hexagonal tantalum disilicide (0001) surface by r2SCAN meta-GGA => work function Φ 4.21 eV [lab value: TaSi2 (P6222): work function 4.71 eV (298 K)]
Ta₂Ga (332) surface in I4/mcm by r2SCAN meta-GGA => work function Φ 4.40 eV